First-principles data

crystal & system & functional & remark & result \\
\hline
an O vacancy with added N near the interface of amorphous SiO2 on amorphous InGaZnO4 (model 2) & 0.5 Å into the amorphous SiO2 from interface 2 & HSE & one site in one model; this method missed its lab check & (+2/0) charge transition level above the VBM of amorphous InGaZnO$_4$ 1.81 eV \\
amorphous indium gallium zinc oxide with an atomic ratio of In:Ga:Zn = 1:3:2 & O atom (bonded to 2 Ga and 1 Zn; 3.60 Å from the defect) at an O vacancy (charge +2; the missing O was bonded to 2 In and 1 Zn; nearest metals In at 2.2 Å, In at 2.5 Å, Zn at 2.7 Å, Ga at 3.4 Å and Ga at 3.5 Å) & r²SCAN & such values missed their lab check; a learned potential made the glass; includes a lasting rearrangement of the glass & ¹⁷O quadrupole coupling C_Q (eQV_zz/h) 5.91 MHz; electric-field-gradient (EFG) asymmetry η 0.53 \\